First-principles data

Cs$_2$V$_5$O$_{13}$ in #107, $\mathrm{S_{O}}$ defect (site 4 of 4), 1 in 26; r2SCAN; total spin magnetic moment of the cell 2 μB; largest on-site spin moment 0.612 μB
ReFe in Pmma; HSE06; near-Fermi-level density of states (DOS, window half-width ≈ 0.4 eV) 0.672 states/eV per atom
Ag$_2$GaBO$_4$ in #82, (100)-oriented surface, 12.1 Å film; HSE06; ionisation energy 6.06 eV
La4AuBr5 in C2/m; r2SCAN; a-axis length 19.06 Å; b 4.233 Å; cell length c 8.964 Å; theoretical density 5.463 g/cc; mean nearest-neighbor separation 3.053 Å; conventional-cell β 104.4 deg